Q: What does LAK on r²SCAN geometries give for a Zn atom (bonded to 4 O; 2.36 Å from the defect) at an O vacancy holding two H (charge +2; as one H on metal and a hydroxyl; the missing O was bonded to 1 Ga and 2 Zn; nearest metals Ga at 2.1 Å, Zn at 2.2 Å, Zn at 2.5 Å, Zn at 3.3 Å and Ga at 3.9 Å) in reduced-density amorphous InGaZnO4 (ρ = 5.53 g cm⁻³) (remark: such values missed their lab check; a learned potential made the glass)?
A: The ⁶⁷Zn quadrupole coupling C_Q (eQV_zz/h) is 10.9 MHz.